Within a relaxation time of 10 fs in r2SCAN with spin-orbit coupling, UOI₄ (I4/m) is found to have an n-type PF_max (600 K, τ = 10 fs) of 3.9 μW/(cm K²) and a maximum p-type power factor at 600 K (τ = 10 fs) of 10.0 μW/(cm K²). NiHfS₂ (P6₃mc) (temperature: 600, doping: 21) was studied in a relaxation time of 10 fs in r2SCAN, where its n-type PF_max (600 K, τ = 10 fs) equals 68.9 μW/(cm K²) and its maximum p-type power factor at 600 K (τ = 10 fs) equals 12.2 μW/(cm K²). scandium chloride (ScCl₃) (R3̄) (temperature: 600, doping: 21) was studied in a relaxation time of 10 fs in r2SCAN with spin-orbit coupling, where its n-type PF_max (600 K, τ = 10 fs) equals 24.4 μW/(cm K²) and its maximum p-type power factor at 600 K (τ = 10 fs) equals 18.6 μW/(cm K²). YHTe (P6̄m2) (temperature: 600, doping: 20) was studied in a relaxation time of 10 fs in r2SCAN with spin-orbit coupling, where its n-type PF_max (600 K, τ = 10 fs) equals 83.8 μW/(cm K²) and its maximum p-type power factor at 600 K (τ = 10 fs) equals 8.8 μW/(cm K²). Within a relaxation time of 10 fs in r2SCAN with spin-orbit coupling, hafnium disulfide (HfS₂) (P6₃mc) (temperature: 600, doping: 21) is found to have an n-type PF_max (600 K, τ = 10 fs) of 85.5 μW/(cm K²) and a maximum p-type power factor at 600 K (τ = 10 fs) of 32.6 μW/(cm K²). ThMgH6 (R-3m) (temperature: 600, doping: 21) was studied in a relaxation time of 10 fs in r2SCAN with spin-orbit coupling, where its n-type PF_max (600 K, τ = 10 fs) equals 60.4 μW/(cm K²) and its maximum p-type power factor at 600 K (τ = 10 fs) equals 87.8 μW/(cm K²). Within a relaxation time of 10 fs in r2SCAN with spin-orbit coupling, KLi3TiSe4 (R3m) (temperature: 600, doping: 21) is found to have an n-type PF_max (600 K, τ = 10 fs) of 25.5 μW/(cm K²) and a maximum p-type power factor at 600 K (τ = 10 fs) of 29.8 μW/(cm K²). As₂Te₂Se (R3̄m) (temperature: 600, doping: 20) was studied in a relaxation time of 10 fs in r2SCAN, where its n-type PF_max (600 K, τ = 10 fs) equals 141.2 μW/(cm K²) and its maximum p-type power factor at 600 K (τ = 10 fs) equals 74.3 μW/(cm K²). Within a relaxation time of 10 fs in r2SCAN with spin-orbit coupling, LiBeP (P4/nmm) (temperature: 600, doping: 20) is found to have an n-type PF_max (600 K, τ = 10 fs) of 57.7 μW/(cm K²) and a maximum p-type power factor at 600 K (τ = 10 fs) of 52.3 μW/(cm K²). kesterite Cu₂ZnSiTe₄ (temperature: 600, doping: 20) was studied in a relaxation time of 10 fs in r2SCAN, where its n-type PF_max (600 K, τ = 10 fs) equals 15.4 μW/(cm K²) and its maximum p-type power factor at 600 K (τ = 10 fs) equals 43.7 μW/(cm K²). Sc₂CCl₂ (R3̄m) (temperature: 600, doping: 20) was studied in a relaxation time of 10 fs in r2SCAN with spin-orbit coupling, where its n-type PF_max (600 K, τ = 10 fs) equals 49.7 μW/(cm K²) and its maximum p-type power factor at 600 K (τ = 10 fs) equals 29.6 μW/(cm K²). 4H-SnS2 (P63mc) (temperature: 600, doping: 20) was studied in a relaxation time of 10 fs in r2SCAN with spin-orbit coupling, where its n-type PF_max (600 K, τ = 10 fs) equals 28.1 μW/(cm K²) and its maximum p-type power factor at 600 K (τ = 10 fs) equals 63.2 μW/(cm K²).